First-principles data

Within r2SCAN, a Si atom occupying an Y lattice site paired with a vacancy on the O sublattice in C-type O$_{3}$Y$_{2}$ (charge +3, C1 symmetry) is found to have an interatomic distance d_Si–O from the defect Si, averaged over 4 adjacent O atoms of 1.680 Å and a net spin magnetic moment of 0 μ_B.
Within r2SCAN, a La atom occupying a Zr lattice site paired with a Si atom occupying a Hf lattice site in ordered Hf$_{0.5}$Zr$_{0.5}$O$_{2}$ in No. 7 (polar orthorhombic phase, Hf and Zr in alternate (001) planes, charge -1, C1 symmetry) is found to have an interatomic distance d_Si–O from the defect Si, averaged over 4 adjacent O atoms of 1.678 Å and a net spin magnetic moment of 0 μ_B.